Simulation summary

Q: What does GGA-PBE give for Al2GaAs3 (Cm) (Cm atomic arrangement with 44% mixed pairs)?
A: The total energy with respect to the Cm configuration with 39% unlike-atom pairs is 0.170 meV/atom.